| Compound | Symmetry | Case | Functional | Result |
|---|---|---|---|---|
| RbTlZn2P2 (rubidium thallium zinc phosphide) | P-3m1, no. 164 | - | DFT-LDA | heat of formation -0.24 eV atom⁻¹ |
| TaNbPd | P4/nmm | -4.5% biaxial strain in the (001) plane | DFT (r2SCAN) | mean density of states in a window of roughly ±0.2 eV centred on EF 0.675 states/eV per atom; total energy per atom referenced to zero strain 65.12 meV/atom; half-trace of the in-plane stress tensor (compression negative) -13.39 GPa |
| MgSnCl6 (magnesium tin chloride) | P312, no. 149 | - | PET-MAD-S 1.6 (machine-learned potential) | polycrystalline shear modulus in the Voigt-Reuss-Hill approximation 22.75 GPa; Hill-averaged Young's modulus 56.86 GPa; C11 66.45 GPa; C12 23.06 GPa; C13 22.62 GPa; C33 71.71 GPa |
| Hf2Ni4ZnAl | P-3m1 | - | optB88-vdW | mean density of states in a window of roughly ±0.2 eV centred on EF 0.651 states/eV per atom |